Simulation summary

We ran HSE06+rVV10 on r²SCAN+rVV10 geometries on single Ca atom on freestanding 1T-HfS2 monolayer with one S vacancy in the top S layer (remark: the same calculation in r2SCAN+rVV10 missed its lab check; a site away from the opening is lower) and found that its binding energy (at its deepest site, against the free atom, positive if bound) is 3.26 eV and its energy relative to an adatom on the pristine sheet (at its deepest site) is -0.01 eV. We ran RPBE//rev-vdW-DF2 on SiH3Cl(ad) → SiH3(ad) + Cl(ad) on RuSi(110) (CsCl prototype, Ru/Si-terminated) with Ru precoverage 16.5 nm⁻² (slab area 0.97 × 10⁻¹⁴ cm² per cell) (remark: the surface itself rearranges; the program warned about an electronic state; only an estimate, as no saddle converged; a reactant or product has no intact minimum; it binds differently on the clean surface) and found that its energy of the transition state less that on the clean surface, both relative to the gas is 0.02 eV. When Ag diffusion along the coincidence interface of Cu(111) with Ta-terminated trigonal Ta2N(0001) (matched at 13:9 surface cells, rotated by 13.9°, Ta2N strained by -1.2% and -1.2%) is calculated with RPBE (remark: the same calculation in r2SCAN missed its lab check; an idealized interface), the migration barrier of the pair of substitutional Ag and a vacancy on Cu sites (along [-101]) is 1.13 eV and the migration barrier of the pair of substitutional Ag and a vacancy on Cu sites (along [1-21]) is 1.13 eV. When an O vacancy holding one H (charge +1) in amorphous In-Ga-Zn-O (In:Ga:Zn = 3:1:2) is calculated with DFT (r2SCAN) (remark: not checked against measurements; a learned potential made the glass; without the cell's charged background, about 0.2 eV higher per unit of positive charge; with the core hole its sign may differ; some sites aren't minima in HSE06; some sites include a lasting rearrangement of the glass), the initial-state O 1s binding-energy shift (averaged over the O within 4 Å of the defect, relative to the same atoms without it, mean over 21 sites) is 0.08 eV, the initial-state O 1s binding-energy shift (averaged over the O within 4 Å of the defect, relative to the same atoms without it, lowest of 21 sites) is -0.20 eV and the initial-state O 1s binding-energy shift (averaged over the O within 4 Å of the defect, relative to the same atoms without it, highest of 21 sites) is 0.23 eV. We ran HISS on the C(O)-H(i) complex in α-Al2O3 (R-3c) (total spin moment of 1 μB in the -2 charge state and 0 μB in the -3 charge state) (remark: one charge is never the lowest (negative U); the pair isn't bound at some charges; such values missed their lab check) and found that its vertical emission energy if radiative (electron capture at charge -2) is 0.77 eV, its vertical photoionization energy (electron release from charge -3) is 5.76 eV, its vertical emission energy if radiative (hole capture at charge -3) is 3.68 eV and its vertical photoionization energy (hole release from charge -2) is 8.68 eV. When the etch step (*O)3Si(CH3) + HF(g) → (*O)2SiF(CH3) + *OH (HF breaking the Si-O back bond) on α-cristobalite SiO2(101) with 4.9 Si-CH3 per nm² (1.63 nm² cell) is calculated with r²SCAN+rVV10 (remark: this method missed its lab check on barriers; a higher saddle may lie on the way; the saddle covers only a later part of the step), the activation barrier (from the adsorbed state) is 1.31 eV and the transition-state energy (relative to the separated reactants) is 0.83 eV. When the reaction Ru(hfac)2(CO)2* → Ru(CF3C(O)CC(CF3)O)(hfac)(CO)2* + H* on Ru(0001) precovered with 0.6 hfac per nm² (1.59 nm² cell, hfac: hexafluoroacetylacetonate) is calculated with r²SCAN+rVV10//rev-vdW-DF2 (remark: the same calculation in rev-vdW-DF2 missed its lab check on clean surfaces' barriers; an adsorbed state may be short-lived), the activation barrier from the adsorbed reactant is 0.90 eV. We ran harmonic transition-state theory on RPBE//rev-vdW-DF2 on the reaction Al(CH3)3F* + WF5* → Al(CH3)2F* + W(CH3)F5* on W(110) (remark: a bond is so stretched that an adsorbate may be little more than its pieces; a lower path, on which other bonds change too, may exist; the path's real top is probably higher; only an estimate, as no saddle converged; further bonds break past the saddle) and found that its log10 of the backward rate constant in s⁻¹ (300 °C, per site at unit coverages) is 7.6.